First-principles data

r²SCAN+rVV10 gives Pm-3m HoRh(100) on R3m GeTe(11-20) (remark: this method failed a lab check: work of separation) a work of interfacial separation of 2.88 J/m2.
r²SCAN+rVV10 predicts that palladium(111)/beryllium oxide (11−20) has an interface distance d_int of 2.23 Å.
r²SCAN+rVV10 gives ML MoSi2N4 supported on zirconium nitride (100) an unrelaxed work of separation W_sep of 0.687 J/m2, a vertical distance between the monolayer and the surface of 2.97 Å, a WF of the contact of 2.22 eV and an E_vac(with sheet) − E_vac(without sheet) of 1.12 eV.
r2SCAN gives a film of dinickel silicide on germanium(111) an interface energy per unit area of 1.04 J/m2.
r²SCAN+rVV10 with HSE06 band edges gives a tetragonal Zr3GeO8(101)/orthorhombic CsS(011) junction a valence band offset E_v(film) − E_v(substrate) of -2.22 eV and a conduction band offset E_c(film) − E_c(substrate) of 0.795 eV.
r²SCAN+rVV10 predicts that the cubic germanium telluride (100)/cubic barium stannate (100) interface, lattice match 3 has a work of interfacial separation of 0.874 J/m2, a shortest interatomic distance across the interface of 1.96 Å and an interface dipole potential of 0.391 eV.
HSE06 with r²SCAN's spin-orbit shift predicts that a WSi2N4/gallium(II) sulfide van der Waals heterostructure has a theoretical energy gap of the bottom layer of 3.30 eV and a theoretical energy gap of the top layer of 2.73 eV.
r²SCAN+rVV10 with HSE06 band edges gives a HfSSe/platinum ditelluride van der Waals heterostructure (remark: unreliable, as it has next to no gap) a conduction band offset E_c(top layer) − E_c(bottom layer) of -0.633 eV.